DFT results

Q: What does HSE give for neutral Au on the Pd site (site 2 of 2) in AuPd₅Sr₈ (I4̄) (28 atoms per supercell)?
A: The DOS within ~0.4 eV of EF is 0.439 states/eV per atom.

Q: What does GGA-PBEsol give for a neutral Zr vacancy in ZrNb5N6 (R32) (48-atom cell, from the pure elements)?
A: The defect formation enthalpy ΔHf is 3.22 eV.

Q: What does GGA-PBEsol give for the (110) face of PdIrNb₂ (P4/mmm) (slab thickness = 4.0 Å)?
A: The surface energy γ is 2.64 J m⁻².

Q: What does AM05 give for a Pb-on-Ge substitution in Cu₂Au₃Ge (P4/mmm) (1 out of 4) (remark: doubtful: it includes the strain energy of another functional's geometry)?
A: The ΔE_sub is 0.23 eV.

Task: estimate the r²SCAN result for a (112̄0) slab of InZnMg (thickness: approx. 9 Å) (remark: doubtful).
Answer: DOS within ~0.2 eV of EF 0.457 states/eV per atom

Q: What does r²SCAN give for Sn₂Cu₂As₃Sb (C2)?
A: The mean atomic volume is 25.1 A^3/atom.

Task: estimate the MACE-MPA-0 (machine-learned potential) result for GaAlLa₂O₆ (P2₁/c).
Answer: formation energy from the elements -3.15 eV per atom

Q: What does GGA-PBEsol give for the (010) face of Al₄Mg₂Sr₃ (C2/m) (slab thickness = 9.6 Å)?
A: The DOS within ~0.2 eV of EF is 0.628 states/eV per atom.

Task: estimate the PET-OMat-S (machine-learned potential) result for In₃PdIr₂Mg₃ (P6̄2m).
Answer: mean atomic volume 18.6 A^3/atom

Q: What does PET-MAD-S 1.6+D3(BJ) (machine-learned potential) give for Rb₂TeBr₄I₂ (I4/m) (remark: without LO-TO splitting)?
A: The highest optical phonon frequency at Γ is 189 1/cm.

Q: What does r2SCAN+D4 give for AgCu2 (I4/mmm)?
A: The DOS within ~0.4 eV of EF is 0.288 states/eV per atom.

Task: estimate the mBEEF result for the (110) face of RuNb₃ (Cmcm) (slab thickness = 10.4 Å) (remark: doubtful: it includes the strain energy of another functional's geometry).
Answer: surface energy γ 2.86 J m⁻²

Q: What does r²SCAN give for a (010) slab of Ga₂Sr₂BaSi₂ (film thickness ~12 Å, plane indexed on the ordered lattice)?
A: The electron work function is 3.43 eV.

Q: What does GGA-PBEsol give for a neutral P vacancy in MgGeP2 (P-4m2) (32-atom cell)?
A: The calculated energy gap between occupied and unoccupied states is 0.000 eV.

Q: What does HSE give for Rh₃MnSc₂ (Cmmm)?
A: The magnetic moment is 0.77 Bohr magnetons per atom.

Task: estimate the r²SCAN result for Fe₃Li₃Cs₃AsS₅ (P1̄) (dopants close together).
Answer: calculated widest band gap in the vicinity of the Fermi level 0.220 eV and calculated energy gap between occupied and unoccupied states 0.220 eV

Q: What does GGA-PBEsol give for the (112̄0) face of CuPt₂Co₄ (R3̄m) (slab thickness = 3.9 Å)?
A: The surface energy γ is 2.37 J m⁻².

Task: estimate the rVV10 result for a sheet of TaMoS3Se (Pmc21) (1 layer).
Answer: cleavage energy 0.46 J m⁻²

Q: What does r²SCAN give for a F-on-O substitution (site 3 of 3) in Ti₂FeKO₆ (C2/c) (1 out of 24) (remark: not the ground state)?
A: The ΔE_sub is -0.57 eV.

Task: estimate the SevenNet-0 (machine-learned potential) result for the (101̄1) face of Sn₄Pd₃ (R3̄m) (slab thickness = 11.0 Å).
Answer: surface energy γ 0.45 J m⁻²

Task: estimate the r2SCAN+D3(BJ) result for a neutral Al vacancy (site 3 of 4) in Al₆As₅Sb (Pmm2) (72 atoms per supercell).
Answer: calculated widest band gap in the vicinity of the Fermi level 1.232 eV and calculated energy gap between occupied and unoccupied states 0.000 eV

Task: estimate the HSE result for the (100) face of Ruddlesden–Popper TiLaNaO₄ (slab thickness = 9.4 Å).
Answer: calculated band-gap energy 4.18 eV

Q: What does HSE give for a neutral Si vacancy (next to 2 Mo, 5 Si and 3 Ta) in TaMo2Si6 (C222) (36-atom cell)?
A: The DOS within ~0.4 eV of EF is 0.270 states/eV per atom.

Task: estimate the HSE result for the (110) face of InLiK₂As₂ (Cmce) (slab thickness = 9.9 Å).
Answer: nearest-neighbor distance averaged over all atoms 2.843 Å, film thickness measured between the outermost atomic centers 8.376 Å and min. internuclear distance 2.499 Å